Calculated properties

r2SCAN meta-GGA predicts that Al at the bcc Mo Σ9 (114)[1-10] symmetric tilt GB (solute on the Mo site 1.3 Å away from the interface plane, boundary area of 0.84 nm² per solute atom) (remark: this method missed its lab check) has an impurity segregation energy with respect to the substitutional position in bulk Mo (negative = attractive) of 0.04 eV.